DFT results

Ni(iPr-dad)2 adsorbed on Ni/Si-terminated NiSi(111) precovered with 2.6 H per nm², 1.54 nm² cell, iPr-dad: 1,4-diisopropyl-1,4-diazabutadiene by r2SCAN+rVV10//rev-vdW-DF2 (remark: the same calculation in rev-vdW-DF2 missed its lab check on clean surfaces) => chemisorption or physisorption energy (negative if bound) -1.44 eV
SiH3N(CH3)2 adsorbed on Si-terminated NbSi2(10-12) precovered with 9.1 Cl per nm², 1.53 nm² cell by r2SCAN+rVV10//rev-vdW-DF2 (remark: the same calculation in rev-vdW-DF2 missed its lab check on clean surfaces; the surface itself rearranges; an adsorbed state may be short-lived; the layer has a lower arrangement that the search missed; the search may have missed a lower arrangement of the layer; may include a further rebuilding of the surface) => chemisorption or physisorption energy (negative if bound) -0.48 eV
Al(C2H5)3 adsorbed on Al-terminated RuAl(100) precovered with 2.5 Me-amd per nm², 1.61 nm² cell, Me-amd: N,N'-dimethylacetamidinate by RPBE//rev-vdW-DF2 (remark: the same calculation in rev-vdW-DF2 missed its lab check on clean surfaces) => chemisorption or physisorption energy (negative if bound) 1.91 eV
SiHBr3 adspecies on the Si termination of Mo5Si3(110) by r2SCAN+rVV10//rev-vdW-DF2 (remark: the same calculation in rev-vdW-DF2 missed its lab check) => chemisorption or physisorption energy (negative if bound) -0.54 eV, E_form (ref. HBr(g), SiH4(g), H2(g)) -2.94 eV
Al(C2H5)2(EtCp) adsorbed on Al-terminated NiAl(100) by rev-vdW-DF2 (remark: this method missed its lab check; an adsorbate's ring lies on the surface, and has nearly left its metal; some starts fell apart, so it may be short-lived) => chemisorption or physisorption energy (negative if bound) -2.90 eV, ΔEf (vs. Al(s), CH4(g), H2(g)) 6.83 eV
acetylacetone (enol) adsorbed on bare anatase TiO2(001), not dissociated, surface concentration 0.78E14 cm-2 by ωB97M-V//r2SCAN+rVV10 (remark: the real surface's reconstruction is left out; the surface is metastable, as it has a lower form; at best metastable, as a reacted form is lower in r2SCAN+rVV10; a bond of the surface opens) => E_slab+ads − E_slab − E_ads,free -2.47 eV
SiHMe3 adsorbed on Ge(100)-(2×1), with one OH and one H on each dimer, and every OH on the same side of the row, not dissociated, surface concentration 0.78E14 cm-2 by HSE06-D3//r2SCAN+rVV10 (remark: not checked against measurements; at best metastable, as a reacted form is lower in r2SCAN+rVV10) => E_slab+ads − E_slab − E_ads,free -0.44 eV
single Cl atom on RuSi (CsCl type) (110) terminated by both Ru and Si, with 6.2 preadsorbed P per nm², A = 0.97 nm² by RPBE//rev-vdW-DF2 (remark: the same calculation in rev-vdW-DF2 missed its lab check on clean surfaces; the surface itself rearranges) => chemisorption or physisorption energy (negative if bound) -2.44 eV, change in E_ads with respect to the pristine surface (positive = less strongly bound) 0.08 eV
Si3H8 on the Si-terminated (10-12) surface of TaSi2 precovered with 7.9 Cl/nm², A = 1.53 nm² by rev-vdW-DF2 (remark: this method missed its lab check on clean surfaces; the surface itself rearranges; the layer rearranges into a lower form than its reference; an adsorbed state may be short-lived; it may split as it lands; may include a further rebuilding of the surface) => chemisorption or physisorption energy (negative if bound) -0.41 eV
ZrCp(NMe2)3 adsorbed on Si(100)-(2×1), with one F on each dimer atom, not dissociated, surface concentration 0.85E14 cm-2 by HSE06-D3//r2SCAN+rVV10 (remark: not checked against measurements; at best metastable, as a reacted form is lower in r2SCAN+rVV10) => E_slab+ads − E_slab − E_ads,free -1.45 eV
atomic N adsorbed on bare monoclinic ZrO2(001), coverage 0.93 per nm² by ωB97M-V//r2SCAN+rVV10 (remark: not checked against measurements; distant slab atoms move, so it may depend on the cell's size; the surface is metastable, as it has a lower form; a bond of the surface opens) => E_slab+ads − E_slab − E_ads,free -2.26 eV, adsorption energy relative to ½ N2 2.75 eV
SiH2I2 adsorbed on Si-terminated CoSi2(111) precovered with 2.7 Me-amd per nm², 1.49 nm² cell, Me-amd: N,N'-dimethylacetamidinate by optB88-vdW//rev-vdW-DF2 (remark: the same calculation in rev-vdW-DF2 missed its lab check on clean surfaces; the layer has a lower arrangement that the search missed) => chemisorption or physisorption energy (negative if bound) -0.88 eV